formula, system, theory, remark, ⁷¹Ga quadrupolar coupling constant C_Q [MHz]
amorphous InGaZnO4 of low density (5.24 g/cm³), "Ga atom (bonded to 4 O; 1.90 Å from the defect) at an O vacancy (charge +2; the missing O was bonded to 1 In and 2 Ga; nearest metals Ga at 1.9 Å, Ga at 2.0 Å, In at 2.6 Å, In at 3.0 Å and Zn at 3.5 Å)", LAK on r²SCAN geometries, such values missed their lab check; a learned potential made the glass, 24.6